DFT results

Crystal & Space group & System & measured & Functional & Remark & Surface energy [J/m²] \\
\hline
TiNbCN & P3m1 & (11-20) surface, 7.4 Å film & - & GGA-PBEsol & - & 2.7 \\
α-Al$_{2}$O$_{3}$ & R$\bar{3}$c & (0001) surface plane, film thickness 10.8 Å & Al2O3 (R-3c): mean surface energy 1 J/m² (from equilibrium with liquid nickel, sessile drop) & GGA-PBE & doubtful: it includes the strain energy of another functional's geometry & 1.6 \\
STe$_{2}$Zn$_{3}$ & I$\bar{4}$m2 & (100) surface plane, film thickness 6.3 Å & - & Stillinger-Weber (force field) & - & 0.8 \\
FeSTe & Pmn2$_{1}$ & (100) surface plane, film thickness 7.2 Å & - & LDA+U & doubtful: it includes the strain energy of another functional's geometry & 1.3 \\